[r2SCAN on HSE06 geometries] beta-silicon nitride [#176], Mg replacing Si (Mg_{Si}), charge 0, spin 1, about Cs symmetry, nucleus: N with 2 Si at 1.73 Å and 1 Mg at 2.02 Å, 3.09 Å from the atom with the most spin (remark: in a test radical the isotropic part was over 25% off the all-electron value): ¹⁴N isotropic hyperfine coupling constant = 14.5 MHz, dipolar hyperfine coupling T of ¹⁴N (A∥ = A_iso + 2T) = 12.6 MHz
[DD-PBE0 on HSE06 geometries] wurtzite GaN [P63mc], interstitial Fe, charge +1, spin 3/2, about C3v symmetry, nucleus: N with 4 Ga at 1.95 to 2.00 Å, 2.47 Å from the atom with the most spin, mean of 3 alike: ¹⁴N isotropic hyperfine coupling constant = 5.55 MHz, dipolar hyperfine coupling T of ¹⁴N (A∥ = A_iso + 2T) = 0.79 MHz, quadrupolar coupling constant CQ for nitrogen-14 = -0.34 MHz, N↑ − N↓ in the atom's Voronoi cell = 0.030 electrons